Simulation summary

Task: estimate the r2SCAN+D3(BJ) result for WReS2Te2 in Cm.
Answer: mean interatomic distance between tungsten and its 6 nearest neighbouring atoms 2.504 Å

Q: What does r2SCAN+D3(BJ) give for monoclinic SnVWMoS8 in Cm, No. 8?
A: The mean interatomic distance between tungsten and its 6 nearest neighbouring atoms is 2.424 Å and the mean interatomic distance between molybdenum and its 6 nearest neighbouring atoms is 2.432 Å.

Q: What does r²SCAN give for Bi2WO6 in C2/m?
A: The mean interatomic distance between tungsten and its 6 nearest neighbouring atoms is 1.936 Å.

Task: estimate the HSE06+D3 result for Mo3WS4Se4 in Pm.
Answer: mean interatomic distance between tungsten and its 6 nearest neighbouring atoms 2.448 Å and mean interatomic distance between molybdenum and its 6 nearest neighbouring atoms 2.445 Å

Task: estimate the r²SCAN result for monoclinic Al3WMo2O12 in C2/m, No. 12.
Answer: mean interatomic distance between tungsten and its 6 nearest neighbouring atoms 1.926 Å and mean interatomic distance between molybdenum and its 6 nearest neighbouring atoms 1.999 Å

Task: estimate the r²SCAN result for Zr2CrWTa4C8 in P-1.
Answer: mean interatomic distance between tungsten and its 6 nearest neighbouring atoms 2.227 Å

Task: estimate the GGA-PBEsol result for orthorhombic Fe2W3MnB4 in Amm2, No. 38.
Answer: mean interatomic distance between tungsten and its 6 nearest neighbouring atoms 2.311 Å

Q: What does r2SCAN+D3(BJ) give for Nb2MoWS6Se2 in P1?
A: The mean interatomic distance between tungsten and its 6 nearest neighbouring atoms is 2.453 Å.